First-principles data

[r2SCAN] LuInSe₂ (space group R3m) (remark: without LO-TO splitting): highest-frequency Γ mode without LO–TO splitting = 168 1/cm
[r²SCAN+D3(BJ)] HfTi2S5Se (space group P3m1) (remark: without LO-TO splitting): highest-frequency Γ mode without LO–TO splitting = 372 1/cm